Simulation summary

Task: estimate the DFT (LDA) result for Ag3Cu3In2 (Pmm2).
Answer: density of states within about 0.2 eV of the Fermi energy 0.338 states/eV per atom

Task: estimate the DFT (LDA) result for wurtzite aluminum phosphide (at 1 GPa).
Answer: calculated band gap 1.86 eV
Experiment gives AlP (F-43m) at ambient pressure a band gap of 2.52 eV (0 K, indirect).